Computed values

transition-state theory on rev-vdW-DF2//r²SCAN+rVV10 predicts that the reaction O-H* + GeF4 → O-GeF3* + HF (first ligand exchange) on hydroxylated α-Al<sub>2</sub>O<sub>3</sub>(0001) surface with 15.3 nm⁻² of bridging OH (1.37 nm² surface cell) (remark: r2SCAN+rVV10 missed its lab check on barriers; the products lie above the transition state) has a lg(k/s⁻¹) from an intermediate at 100 °C of 6.7, a lg(k/s⁻¹) from an intermediate at 200 °C of 8.1, a lg(k/s⁻¹) from an intermediate at 300 °C of 8.9 and a lg(k/s⁻¹) from an intermediate at 400 °C of 9.6.

transition-state theory on RPBE//r²SCAN+rVV10 gives the reaction Cl* + H* → HCl (ligand's removal by adsorbed hydrogen; following HCl → Cl* + H*) on bare Cu(111) facet (surface cell area 0.88 nm²) (remark: not checked against measurements) a log10 k (k in s⁻¹) at 100 °C of -0.6, a log10 k (k in s⁻¹) at 200 °C of 2.5, a log10 k (k in s⁻¹) at 300 °C of 4.5 and a log10 k (k in s⁻¹) at 400 °C of 6.0.

transition-state theory on HSE06-D3(BJ)//r²SCAN+rVV10 predicts that the reaction H* + H* → H2(g) (recombinative desorption) at neighbouring atoms of two dimers in one row (Si-H and Si-H) on H-covered Si0.25Ge0.75(001)-2×1, strained to the lattice of Si (−3.0%) (2.36 nm² surface cell) (remark: r2SCAN+rVV10 missed its lab check on barriers; one random arrangement of the alloy) has a log₁₀ k at 300 °C (barrier crossing, k in s⁻¹) of -6.0, a log₁₀ k at 400 °C (barrier crossing, k in s⁻¹) of -2.9 and a log₁₀ k at 500 °C (barrier crossing, k in s⁻¹) of -0.6.

transition-state theory on HSE06-D3(BJ)//r²SCAN+rVV10 with a ωB97M-V cluster correction gives the etch step (*Si)2(*SiI)SiI + Br(g) → (*Si)2SiIBr + *SiI• (Br• breaking the Si-Si dimer bond) on Si(100)-(2×1):I with one I on each dimer atom (surface unit cell of 1.18 nm²) (remark: r2SCAN+rVV10 missed its lab check on barriers; includes the strain of a crowded layer; semilocal DFT tends to lower or remove radicals' barriers) a log10 of the rate constant (s⁻¹) from the adsorbed state at 25 °C of -2.9, a log10 of the rate constant (s⁻¹) from the adsorbed state at 250 °C of 3.4 and a log10 of the rate constant (s⁻¹) from the adsorbed state at 600 °C of 6.8.

transition-state theory on rev-vdW-DF2//r²SCAN+rVV10 gives the reaction O-AsCl2* + H2O → O-AsCl(OH)* + HCl (co-reactant's ligand exchange; following O-H* + AsCl3 → O-AsCl2* + HCl; the grafted As is bonded to one O of the surface) on α-cristobalite SiO<sub>2</sub>(101) at a hydroxyl coverage of 4.9 nm⁻² (one OH per silanol Si) (1.63 nm² surface cell) (remark: r2SCAN+rVV10 missed its lab check on barriers; a higher saddle may lie on the way; the products lie above the transition state) a log10 of the rate constant (s⁻¹) for reaction from the adsorbed state at 300 °C of 4.2 and a log10 of the rate constant (s⁻¹) for reaction from the adsorbed state at 400 °C of 5.4.

transition-state theory on HSE06-D3(BJ)//r²SCAN+rVV10 gives the etch step (*N)3Si(NH2) + HF(g) + NH3(g) → (*N)2SiF(NH2) + *NH + NH3(g) (HF breaking the Si-N back bond, with NH3 as the proton's relay) on NH<sub>2</sub>/NH-terminated a-Si<sub>3</sub>N<sub>4</sub> (4.3 NH<sub>2</sub> nm⁻², 4.3 NH nm⁻²) (initial d(Si-N) = 1.72, 1.75, 1.77, 1.77 Å at the reacting Si, 1.77 Å bond broken, cell area 1.16 nm²) (remark: r2SCAN+rVV10 missed its lab check on barriers; a higher saddle may lie on the way; its edge-sharing tetrahedra may be unusually reactive; one patch of a glass that a learned potential made; one site of one small amorphous model; the barrier may be largely the molecule's release from another site; the surface is metastable, as it has a lower form) a log10 of the rate constant in s⁻¹ for reaction from the adsorbed state at 25 °C of -25.0, a log10 of the rate constant in s⁻¹ for reaction from the adsorbed state at 250 °C of -8.7 and a log10 of the rate constant in s⁻¹ for reaction from the adsorbed state at 600 °C of -0.1.

transition-state theory on r²SCAN+rVV10 gives the reaction SbH2* → SbH* + H* (decomposition of an adsorbed fragment; the group's H moves to a surface Ge atom that is bonded to its site, and its Sb atom bonds to a surface Ge atom that is bonded to its site) at neighbouring atoms of two dimers in one row (Ge-SbH2 and Ge-H) on otherwise unpassivated Ge(001)-(2×1) (surface cell area 2.56 nm²) (remark: this method missed its lab check on barriers; a state with two lone dangling bonds may have a lower, spin-polarized form) a log10 k (k in s⁻¹) at 300 °C of 10.8, a log10 k (k in s⁻¹) at 400 °C of 11.0 and a log10 k (k in s⁻¹) at 500 °C of 11.1.

transition-state theory on rev-vdW-DF2//r²SCAN+rVV10 gives the reaction O-H* + AlMe2(OiPr) → O-AlMe(OiPr)* + CH4 (first ligand exchange) on wurtzite ZnO(10-10), hydroxylated with 3.0 nm⁻² terminal OH, 3.0 nm⁻² bridging OH and 3.0 nm⁻² H<sub>2</sub>O (surface cell area 1.34 nm²) (remark: r2SCAN+rVV10 missed its lab check on barriers) a log10 of the rate constant in s⁻¹ from the adsorbed state at 100 °C of 3.8, a log10 of the rate constant in s⁻¹ from the adsorbed state at 200 °C of 5.6, a log10 of the rate constant in s⁻¹ from the adsorbed state at 300 °C of 6.9 and a log10 of the rate constant in s⁻¹ from the adsorbed state at 400 °C of 7.7.

transition-state theory on RPBE//r²SCAN+rVV10 predicts that the reaction CH3* + H* → CH4(g) (recombinative desorption) at facing atoms of two dimer rows (Ge-CH3 and Sn-H) on otherwise unpassivated Ge(001)-(2×1) (surface cell area 2.56 nm²) (remark: r2SCAN+rVV10 missed its lab check on barriers) has a log10 k (k in s⁻¹) at 300 °C of -2.3, a log10 k (k in s⁻¹) at 400 °C of 0.0 and a log10 k (k in s⁻¹) at 500 °C of 1.7.

transition-state theory on r²SCAN+rVV10 predicts that the reaction ZnEt2 → ZnEt* + Et* (dissociative adsorption) on RuO<sub>2</sub>(110) surface without adsorbates (surface cell area 1.18 nm²) (remark: this method missed its lab check on barriers; a lower path may exist; r2SCAN+rVV10's magnetism here may be an artefact) has a log10 of the rate constant in s⁻¹ from the adsorbed state at 100 °C of 10.4, a log10 of the rate constant in s⁻¹ from the adsorbed state at 200 °C of 10.7, a log10 of the rate constant in s⁻¹ from the adsorbed state at 300 °C of 10.9 and a log10 of the rate constant in s⁻¹ from the adsorbed state at 400 °C of 11.0.

transition-state theory on r²SCAN+rVV10 predicts that the etch step *Ga + *OH + HF(g) + NH3(g) → *Ga-F + H2O(g) + NH3(g) (HF turning OH into H2O, with NH3 as the proton's relay) on GaAs(110), with one OH on each top Ga and one H on each top As (1.35 nm² cell) (remark: not checked against measurements; a lower path may exist; the products lie above the transition state; the surface is metastable, as it has a lower form) has a log10 of the rate constant (s⁻¹) from the adsorbed state at 25 °C of 8.9, a log10 of the rate constant (s⁻¹) from the adsorbed state at 250 °C of 10.2 and a log10 of the rate constant (s⁻¹) from the adsorbed state at 600 °C of 10.9.

transition-state theory on RPBE//r²SCAN+rVV10 gives the reaction AlCl3(g) → AlCl2* + Cl* (dissociative adsorption; AlCl2 goes to the In atom and Cl to the N atom) at two bonded surface atoms (bare In and bare N) on InN(11-20) surface without adsorbates (surface cell area 1.40 nm²) (remark: r2SCAN+rVV10 missed its lab check on barriers; a lower path may exist) a log10 of the rate constant in s⁻¹ from the adsorbed state at 400 °C of -9.2, a log10 of the rate constant in s⁻¹ from the adsorbed state at 550 °C of -4.9 and a log10 of the rate constant in s⁻¹ from the adsorbed state at 700 °C of -1.9.

transition-state theory on RPBE//r²SCAN+rVV10 gives the reaction H2O → OH* + H* (dissociative adsorption) on bare HfO<sub>2</sub>(-111) (monoclinic) (1.31 nm² surface cell) (remark: r2SCAN+rVV10 missed its lab check on barriers; a lower path may exist) a log10 of the rate constant (s⁻¹) for reaction from the adsorbed state at 100 °C of 10.1, a log10 of the rate constant (s⁻¹) for reaction from the adsorbed state at 200 °C of 10.7, a log10 of the rate constant (s⁻¹) for reaction from the adsorbed state at 300 °C of 11.1 and a log10 of the rate constant (s⁻¹) for reaction from the adsorbed state at 400 °C of 11.4.

transition-state theory on r²SCAN+rVV10 gives the ligand transfer F* + AlCl(CH3)2 → CH3* + AlFCl(CH3), which hands CH3 to a top Sr atom (originally bonded to 7 F) on SrF2(111) (1.29 nm² cell) (remark: this method missed its lab check on barriers; a higher saddle may lie on the way; the products lie above the transition state) a log10 of the rate constant (s⁻¹) from the adsorbed state at 150 °C of -16.5, a log10 of the rate constant (s⁻¹) from the adsorbed state at 250 °C of -10.9 and a log10 of the rate constant (s⁻¹) from the adsorbed state at 350 °C of -7.1.

transition-state theory on RPBE//r²SCAN+rVV10 gives the reaction AsHC(CH3)3* → AsH* + H* + CH2C(CH3)2(g) (β-hydride elimination; the group's β H atom goes to a surface P atom that is bonded to its site) at two bonded surface atoms (In-AsHC(CH3)3 and P-H) on otherwise unpassivated InP(110) surface (surface cell area 1.47 nm²) (remark: not checked against measurements; a lower path may exist) a log10 k (k in s⁻¹) at 400 °C of -1.6, a log10 k (k in s⁻¹) at 550 °C of 1.4 and a log10 k (k in s⁻¹) at 700 °C of 3.4.

transition-state theory on r²SCAN+rVV10 gives the etch step (*NH)2(*O)SiF + HF(g) + H2O(g) → (*NH)2SiF2 + *OH + H2O(g) (HF breaking the Si-O back bond, with H2O as the proton's relay) on amorphous Si2N2O with 1.7 NH2, 3.4 OH and 3.4 NH per nm² (at the Si that starts bonded to F at 1.59, O at 1.64, N at 1.69 and N at 1.71 Å, whose 1.64 Å bond breaks, 1.18 nm² cell) (remark: this method missed its lab check on barriers; a lower path may exist; a proton is already shared or passed in the adsorbed state; its edge-sharing tetrahedra may be unusually reactive; one patch of a glass that a learned potential made; one site of one small amorphous model; the surface is metastable, as it has a lower form) a log10 of the rate constant in s⁻¹ for reaction from the adsorbed state at 25 °C of -26.4, a log10 of the rate constant in s⁻¹ for reaction from the adsorbed state at 250 °C of -9.9 and a log10 of the rate constant in s⁻¹ for reaction from the adsorbed state at 600 °C of -1.1.